O vacancy holding one H in amorphous In-Ta oxide (In:Ta = 5:1)
functional: HSE06 (relaxed in HSE06)
remark: a learned potential made the glass; not checked against measurements; leaves out levels buried in the valence band
site-to-site standard deviation of the filled Kohn-Sham defect level, q = -1: 0.19 eV

an O vacancy holding one H in amorphous Sn-Zn oxide (Sn:Zn = 1:2)
functional: DD-PBE0
remark: a learned potential made the glass; not checked against measurements; leaves out levels buried in the valence band; some of its traps are shallow in r2SCAN, and may ionise in a larger cell
site-to-site standard deviation of the filled Kohn-Sham defect level, q = -1: 0.56 eV

oxygen vacancy (V_O) in amorphous indium magnesium oxide with In:Mg = 5:1
functional: HSE06 (relaxed in HSE06)
remark: a learned potential made the glass; probably too shallow; leaves out levels buried in the valence band; some of its traps are shallow in r2SCAN, and may ionise in a larger cell
site-to-site standard deviation of the filled Kohn-Sham defect level, q = 0: 0.28 eV

an O vacancy holding one H in amorphous In-Sn oxide (In:Sn = 1:1)
functional: HISS
remark: a learned potential made the glass; not checked against measurements; leaves out levels buried in the valence band; some of its traps are shallow in r2SCAN, and may ionise in a larger cell
site-to-site standard deviation of the filled Kohn-Sham defect level, q = -1: 0.34 eV